TiN in Fm-3m, No. 225, step edge parallel to [011] between (100) terraces, stepped (3 -1 1) surface, terraces 4.5 Å across, non-reconstructed one-layer step, edge termination of second-lowest PBEsol formation energy with chemical potentials halfway between their limits, most undercoordinated atom Ti (3 neighbors), depleted in N by 0.5 atoms per repeat length relative to bulk and terraces
functional: RPBE on rescaled PBEsol geometries
remark: the same calculation in r2SCAN+rVV10 missed its lab check
step energy per repeat unit at the midpoint of the pure-element chemical potential limits: 1281 meV
formation energy per unit length of step edge (chemical potentials centered between the pure-element bounds): 423.3 meV/Å
ledge energy per edge period in equilibrium with a pure titanium reservoir: 514 meV
ledge energy per edge period in equilibrium with a pure nitrogen reservoir: 2049 meV

Mo in Im-3m, No. 229, step edge parallel to [010] between (100) terraces, unreconstructed, monatomic step, from vicinal (501), terrace width 7.8 Å
functional: LDA on rescaled PBEsol geometries
remark: the same calculation in r2SCAN+rVV10 missed its lab check; not converged with the slab's thickness or the k-mesh
energy to form one repeat length of step edge: 46 meV
step energy per unit length: 14.8 meV/Å

MoSi2, step edge parallel to [001] between (110) terraces, C11b structure, unreconstructed, one layer high, from the vicinal (210) surface with terraces 6.8 Å wide
functional: LDA on rescaled PBEsol geometries
remark: the same calculation in r2SCAN+rVV10 missed its lab check
energy to form one repeat length of step edge: 1371 meV
step energy per unit length: 176.0 meV/Å

WSi2, step along [001] on the (110) surface, C11b structure, unreconstructed, one layer high, from the vicinal (210) surface with terraces 6.8 Å wide
functional: PBEsol
remark: the same calculation in r2SCAN+rVV10 missed its lab check
energy to form one repeat length of step edge: 1157 meV
step energy per unit length: 148.0 meV/Å